Calculated properties

When Zn substituting for Cu in Pt2AuCu [P63/mmc] (25% Zn) is calculated with SG4, the density of states within about 0.4 eV of the Fermi energy is 0.575 states/eV per atom.
When a neutral C vacancy (next to 3 Al and 3 Nb) in Al4Nb3C6 [R-3m] (52-atom host supercell, chemical potentials taken from the elemental phases) is calculated with HSE06 (remark: doubtful: it includes the strain energy of another functional's geometry), the E_f is 0.90 eV.
We ran r2SCAN on Y3Pd [Pnma] (remark: doubtful: it includes the strain energy of another functional's geometry) and found that its formation energy from the elements is -0.49 eV per atom.
When neutral antisite C on the Si sublattice (site 3 of 4) in ZrMoSi4C6 [Pmm2] (48-atom host supercell, chemical potentials taken from the elemental phases) is calculated with PBEsol, the E_f is 4.04 eV.
When Mg substituting for Ag (site 2 of 4) in Ag4Cu5 [P3m1] (25% Mg) is calculated with vdW-DF-cx, the density of states within about 0.4 eV of the Fermi energy is 0.297 states/eV per atom.
We ran HSE06 on Se replacing S (site 3 of 3) in Zn6S5Te [R3] (1 out of 20) and found that its calculated widest band gap in the vicinity of the Fermi level is 2.683 eV and its calculated occupied-unoccupied gap is 2.683 eV.
When a (1 0 0) slab of SrMg2AuGa [I4mm] (d_slab = 4.4 Å) is calculated with TM (remark: doubtful: it includes the strain energy of another functional's geometry), the surface energy is 0.96 J/m².
We ran SevenNet-0 (machine-learned potential) on Bi replacing Se in Nb2Pt3S8Se2 [P-3m1] (1 out of 6) (remark: doubtful: it includes the strain energy of another functional's geometry) and found that its substitution energy E_sub is -0.31 eV.
We ran HSE06 on a (0 0 1) slab of CsZnBr3 [C2/m] (d_slab = 11.6 Å) and found that its calculated direct gap Eg,dir is 5.283 eV.
When a neutral Se vacancy (site 3 of 4) in TlSbSe2 [P1] (supercell size: 32 atoms) is calculated with B3PW91, the calculated widest band gap in the vicinity of the Fermi level is 1.165 eV and the calculated occupied-unoccupied gap is 1.165 eV. Experiment gives undoped TlSbSe2 (monoclinic, P21) a band gap of 0.82 eV (single crystal).
We ran r2SCAN on GdNiGa4 [P21/m] and found that its density of states within about 0.4 eV of the Fermi energy is 0.297 states/eV per atom, its electron spin polarization in an energy window around EF is -0.58 % and its maximum atom-resolved spin moment is 7.085 Bohr magnetons.
We ran PBEsol on Ge replacing vanadium in B2 VRu (doped with 12.5% germanium) and found that its density of states within about 0.4 eV of the Fermi energy is 1.317 states/eV per atom.